We ran M06-SX on Mg1 Se2 Te4 Zn5 (P3m1) (+0.75% uniaxial strain along [1-100]) and found that its calculated VBM–CBM gap is 1.73 eV.